Calculated properties

According to LAK, Ba5Pb3 (space group I4/mcm) (r2SCAN structure) (remark: the structure isn't fully relaxed) has an average Fermi velocity of 3.00 ×10⁵ m/s.

According to r²SCAN + SOC, NiGa5 (space group I4/mcm) (r2SCAN structure) has an average Fermi velocity of 9.54 ×10⁵ m/s.

According to r2SCAN meta-GGA, Ag$_3$Sb (space group Pmmn) (r²SCAN meta-GGA geometry, axes labelled b, c, a from longest to shortest) has an average Fermi velocity of 6.80 ×10⁵ m/s.

At the r²SCAN + SOC level, Sr3In4Pb (space group Cmcm) (r2SCAN structure, axes a < b < c) shows an average Fermi velocity of 4.75 ×10⁵ m/s.

According to LAK, half-Heusler MgCuSn (structure optimized with r2SCAN) has an average Fermi velocity of 11.2 ×10⁵ m/s.

According to r²SCAN + SOC, Ca2Ni12As7 (space group P-6) (r2SCAN structure) has an average Fermi velocity of 2.38 ×10⁵ m/s.

According to r2SCAN meta-GGA, ZrIrSn (space group P$\bar{6}$2m) (structure optimized with r2SCAN) has an average Fermi velocity of 6.50 ×10⁵ m/s.

At the LAK level, Pt$_8$In$_2$As (space group P4/mmm) (structure optimized with r2SCAN) shows an average Fermi velocity of 4.63 ×10⁵ m/s.

According to r2SCAN meta-GGA, tetragonal PdO (structure optimized with r2SCAN) (remark: it has a gap, or nearly one, in some functional, so may be no metal) has an average Fermi velocity of 2.59 ×10⁵ m/s.

At the r2SCAN meta-GGA level, BaRu3Sn6 (space group Cmcm) (r2SCAN structure, axes c < a < b) shows an average Fermi velocity of 4.26 ×10⁵ m/s.

At the r2SCAN meta-GGA level, ZrPtGe (space group Pnma) (crystal structure from r2SCAN, cell edges b, a, c in order of increasing length) (remark: its Fermi surface is small, so slight doping could change this greatly) shows an average Fermi velocity of 3.40 ×10⁵ m/s.

According to r²SCAN + SOC, CrB-type HfPt (r²SCAN meta-GGA geometry, axes labelled b, c, a from longest to shortest) (remark: the lattice has imaginary phonons at 295 K in one or more functionals) has an average Fermi velocity of 5.42 ×10⁵ m/s.

At the LAK level, hcp Cs (structure optimized with r2SCAN) shows an average Fermi velocity of 6.29 ×10⁵ m/s.

At the DFT (PBEsol) level, SrPdGa$_3$ (space group Cmcm) (r2SCAN-relaxed structure, c < a < b) shows an average Fermi velocity of 6.83 ×10⁵ m/s.

According to LAK, Lu$_3$SnC (space group Pm$\bar{3}$m) (structure optimized with r2SCAN) has an average Fermi velocity of 5.18 ×10⁵ m/s.

According to LAK, Mg$_2$Ni$_3$P (space group R$\bar{3}$m) (structure optimized with r2SCAN) has an average Fermi velocity of 5.30 ×10⁵ m/s.

At the r²SCAN + SOC level, BaPd (space group Cmcm) (r2SCAN structure, axes a < c < b) shows an average Fermi velocity of 4.73 ×10⁵ m/s.

According to DFT (PBEsol), Ti2Sn3 (space group Cmce) (r2SCAN structure, axes a < c < b) has an average Fermi velocity of 3.08 ×10⁵ m/s.

According to DFT (PBEsol), Bi7Cu4S12 (space group C2/m) (r2SCAN structure, axes b < c < a) has an average Fermi velocity of 4.86 ×10⁵ m/s.

According to r2SCAN meta-GGA, TiRuP (space group P$\bar{6}$2m) (structure optimized with r2SCAN) has an average Fermi velocity of 2.16 ×10⁵ m/s.

According to HSE06 hybrid DFT, RhSi (space group P2$_1$/c) (r2SCAN-relaxed structure, a < b < c) (remark: its Fermi surface is small, so slight doping could change this greatly) has an average Fermi velocity of 3.87 ×10⁵ m/s.

At the DFT (PBEsol) level, YPtSn (space group Pnma) (crystal structure from r2SCAN, cell edges b, a, c in order of increasing length) shows an average Fermi velocity of 5.30 ×10⁵ m/s.

According to r2SCAN meta-GGA, YZn$_{12}$ (space group I4/mmm) (structure optimized with r2SCAN) has an average Fermi velocity of 11.2 ×10⁵ m/s.

At the LAK level, skutterudite NiSb$_3$ (structure optimized with r2SCAN) shows an average Fermi velocity of 5.15 ×10⁵ m/s.